Computed values

orthorhombic Al<sub>3</sub>AuV<sub>4</sub> in Immm, no. 71 was studied in r2SCAN, where its magnetization M equals 0.00 μ_B/atom.
Within r2SCAN, monoclinic Ag<sub>2</sub>Au<sub>3</sub>Pd in P2<sub>1</sub>/m, no. 11 is found to have a mean atomic volume of 16.9 Å^3/atom.
Within r2SCAN, hcp rhodium metal is found to have a 4d-projected local density of states at the Fermi level per eV per rhodium atom of 1.52.
Na2LiMnF6 in P21/c was studied in r²SCAN+U, where its site-projected magnetic moment of Mn equals 3.29 Bohr magnetons.
Within r2SCAN, tetragonal Mg<sub>8</sub>Sc in I4/mmm, no. 139 is found to have a plasma energy ħω_p of 4.73 eV, a square root of the mean-square Fermi velocity of 6.32 ×10⁵ m/s, a λ × ρ<sub>0</sub> of 15.3 ×10⁻¹⁶ Ω m², a minimum unscreened plasma frequency of 4.52 eV, a plasma frequency along the direction where it is highest of 5.12 eV and a ρλ along the most favorable axis of 12.7 ×10⁻¹⁶ Ω m².
hexagonal Ga<sub>9</sub>O<sub>2</sub>S<sub>13</sub>Tl<sub>3</sub> in P-6, no. 174 was studied in r2SCAN, where its stiffness matrix element C<sub>11</sub> equals 60.9 GPa, its stiffness matrix element C<sub>12</sub> equals 31.6 GPa, its stiffness matrix element C<sub>13</sub> equals 19.5 GPa, its stiffness matrix element C<sub>33</sub> equals 84.0 GPa and its stiffness matrix element C<sub>44</sub> equals 16.6 GPa.
Within r2SCAN, tetragonal HfPd<sub>2</sub>Sb in P4/mmm, no. 123 is found to have a reflectance dip wavelength of 460 nm and a reflectance at the dip of 47 %.
Within r2SCAN, rhombohedral Al<sub>3</sub>Au<sub>6</sub>Eu<sub>2</sub> in R-3c, no. 167 is found to have an occupation n_5d per Eu atom of 1.7, a band center ε_5d − E<sub>F</sub> of occupied Eu states of -3.31 eV, an occupation n_4f per Eu atom of 6.8, a band center ε_4f − E<sub>F</sub> of occupied Eu states of -0.29 eV, an occupation n_5d per Au atom of 9.6 and a band center ε_5d − E<sub>F</sub> of occupied Au states of -5.01 eV.